DFT results

Fe2B2O5 (space group P-1) was studied in r2SCAN+U, where its magnetic moment equals 0.0 μB/atom. Cs4AuIBr2 (space group P2/m) was studied in r2SCAN+rVV10, where its electron density of states mass equals 1.1 m_e, its effective density of conduction states at 300 K equals 2.9e+19 per cm³, its distance to the next conduction band equals 0.36 eV, its hole mass equals 5.7 m_e, its hole density of states mass equals 5.1 m_e and its effective density of valence states at 300 K equals 2.9e+20 per cm³. Au3LaCa2 (space group Cmmm, No. 65) was studied in r2SCAN meta-GGA, where its states at the Fermi level equals 0.59 per eV per atom. SnIrLa4 (space group P21/m, No. 11) was studied in r2SCAN meta-GGA, where its density equals 7.35 g/cm³. Zr4C2Sb (space group Cmcm, No. 63) was studied in r2SCAN meta-GGA, where its mean Bader basin volume (Zr) equals 14.8 Å³, its mean Bader basin volume (C) equals 16.0 Å³ and its mean Bader basin volume (Sb) equals 30.1 Å³. C18H14N2O4Zn (space group C2/c, No. 15) was studied in r2SCAN+rVV10, where its elastic constant (C44) equals 2.8 GPa, its elastic constant (C55) equals 8.5 GPa, its elastic constant (C66) equals 6.2 GPa, its elastic constant (C15) equals 7.7 GPa, its elastic constant (C25) equals 4.1 GPa and its elastic constant (C35) equals 6.6 GPa. CdSrAsI (space group R-3m, No. 166) was studied in r2SCAN+rVV10, where its nearest neighbours (Cd–As) equals 2.74 Å, its nearest neighbours (Sr–As) equals 3.19 Å and its nearest neighbours (Sr–I) equals 3.24 Å. ZrAgGa (space group P-62m) was studied in r2SCAN meta-GGA, where its shear modulus equals 62.7 GPa, its Young's modulus equals 161 GPa, its Poisson ratio equals 0.28, its density equals 8.17 g/cm³, its hydrostatic bulk modulus equals 124 GPa and its universal anisotropy index equals 0.85. Ga5PdMg (space group P4/mmm, No. 123) was studied in r2SCAN meta-GGA, where its mean Bader basin volume (Mg) equals 5.9 Å³, its mean Bader basin volume (Pd) equals 20.1 Å³ and its mean Bader basin volume (Ga) equals 19.4 Å³. Within r2SCAN+U, RbNa2Mn3(P2O7)2Cl (space group C2/c) is found to have a gap slope with pressure of 7.3 meV/GPa, a computed gap slope with log volume of -0.43 eV, a computed least direct gap slope with log volume of -0.16 eV, a log moment slope with log volume of 0.04 and a hydrostatic bulk modulus of 59.1 GPa. Within r2SCAN+rVV10, ThSe2Br2 (space group C2/m) is found to have an electron mass within layers of 0.63 m_e, an electron density of states mass of 1.9 m_e, an effective density of conduction states at 300 K of 6.6e+19 per cm³, a distance to the next conduction band of 0.54 eV, a hole mass of 2.1 m_e and a hole mass within layers of 3.6 m_e. Within r2SCAN meta-GGA, Zn4MgSr2Si3 (space group P-4m2, No. 115) (remark: metallic, and in good metals electrons carry most of the heat) is found to have a bulk over shear modulus of 1.34, a longitudinal sound speed of 5.31 km/s, a transverse sound speed of 3.25 km/s, a mean sound speed of 3.59 km/s, a Debye temperature of 395 K and a minimum lattice thermal conductivity of 0.90 W/(m K).